BaAs2O6 in C2/c, n-type carriers by r2SCAN + SOC → absolute Seebeck coefficient S(T = 900 K) at doping level N = 1e+18 cm⁻³ -556 μV K⁻¹, absolute Seebeck coefficient S(T = 900 K) at doping level N = 1e+19 cm⁻³ -359 μV K⁻¹, absolute Seebeck coefficient S(T = 900 K) at doping level N = 1e+20 cm⁻³ -174 μV K⁻¹, absolute Seebeck coefficient S(T = 900 K) at doping level N = 1e+21 cm⁻³ -40 μV K⁻¹
Ag2B2SeS3 in C2, mobile holes (h⁺) by HSE06 + SOC → absolute Seebeck coefficient S(T = 900 K) at doping level N = 1e+18 cm⁻³ 763 μV K⁻¹, absolute Seebeck coefficient S(T = 900 K) at doping level N = 1e+19 cm⁻³ 566 μV K⁻¹, absolute Seebeck coefficient S(T = 900 K) at doping level N = 1e+20 cm⁻³ 372 μV K⁻¹, absolute Seebeck coefficient S(T = 900 K) at doping level N = 1e+21 cm⁻³ 197 μV K⁻¹
RbSmS2 in R-3m, electrons by HSE06 → absolute Seebeck coefficient S(T = 900 K) at doping level N = 1e+18 cm⁻³ -675 μV K⁻¹, absolute Seebeck coefficient S(T = 900 K) at doping level N = 1e+19 cm⁻³ -477 μV K⁻¹, absolute Seebeck coefficient S(T = 900 K) at doping level N = 1e+20 cm⁻³ -282 μV K⁻¹, absolute Seebeck coefficient S(T = 900 K) at doping level N = 1e+21 cm⁻³ -114 μV K⁻¹
La3AgGeS7 in P6_3, n-type carriers by r2SCAN + SOC → absolute Seebeck coefficient S(T = 900 K) at doping level N = 1e+18 cm⁻³ -694 μV K⁻¹, absolute Seebeck coefficient S(T = 900 K) at doping level N = 1e+19 cm⁻³ -496 μV K⁻¹, absolute Seebeck coefficient S(T = 900 K) at doping level N = 1e+20 cm⁻³ -299 μV K⁻¹, absolute Seebeck coefficient S(T = 900 K) at doping level N = 1e+21 cm⁻³ -111 μV K⁻¹